r2SCAN+rVV10 predicts that CaAu2Br8 [#97] has an average Bader volume of Ca of 14.3 Å³, an average Bader volume of Au of 21.4 Å³ and an average Bader volume of Br of 32.6 Å³.

r2SCAN+rVV10 gives C8H12Cl2N4Zn [#2] an average Bader volume of Zn of 11.0 Å³, an average Bader volume of C of 8.8 Å³, an average Bader volume of N of 13.8 Å³, an average Bader volume of H of 5.7 Å³ and an average Bader volume of Cl of 33.1 Å³.